Simulation summary

methylated amorphous SiO2 with 2.8 × 10¹⁴ Si-CH3/cm² and 1.4 × 10¹⁴ OH/cm² (SiOCH model), tricarbonyl(trimethylenemethane)ruthenium adsorbed on a full inhibitor layer of butyltrihydroxysilane (bound by Si(nBu)(OH)3 → SiC4H11O3* + H*; 2.8 per nm²), less one molecule per cell,, cell footprint 1.45 nm², gas pressure set to 10 Pa; transition-state theory on rev-vdW-DF2//r²SCAN+rVV10 (remark: not checked against measurements; one patch of a glass that a learned potential made; the slab may have a lower form; with estimated vibrations); log10(equilibrium coverage) of the molecularly adsorbed species at 250 °C, as a fraction of sites and with reactions neglected -8.0
bare C54-TiSi2(001), MoOF4 adsorbed, 1.57 nm² cell, gas at 10 Pa; transition-state theory on r²SCAN+rVV10 (remark: not checked against measurements; a lower, reacted state exists; the slab has a lower form); log10(equilibrium coverage) of the molecularly adsorbed species at 250 °C, as a fraction of sites and with reactions neglected 0.0
W (110), bare, tetrakis(dimethylamido)hafnium adsorbed on a full inhibitor layer of benzenethiol (bound by PhSH → C6H5* + S* + ½ H2; 2.0 per nm²), cell footprint 1.48 nm², gas pressure set to 10 Pa; transition-state theory on optB88-vdW//r²SCAN+rVV10 (remark: not checked against measurements; with estimated vibrations); log10(equilibrium coverage) of the molecularly adsorbed species at 250 °C, as a fraction of sites and with reactions neglected -5.3
non-crystalline HfO2 with 6.7 surface OH groups per square nanometer, HfI4 adsorbed on a full inhibitor layer of trimethoxy(propyl)silane (bound by Si(nPr)(OMe)3 + H* → SiC5H13O2* + CH4O; 2.5 per nm²), less one molecule per cell,, cell footprint 1.19 nm², gas pressure set to 10 Pa; transition-state theory on optB88-vdW//r²SCAN+rVV10 (remark: not checked against measurements; one patch of a glass that a learned potential made; with estimated vibrations); log10(equilibrium coverage) of the molecularly adsorbed species at 250 °C, as a fraction of sites and with reactions neglected -0.3